Computed values

Crystal, Space group, Case, Theory, Calculated band gap [eV]
RbMnO4, I41/a, start: HSE06, GW (G0W0@HSE06), 5.20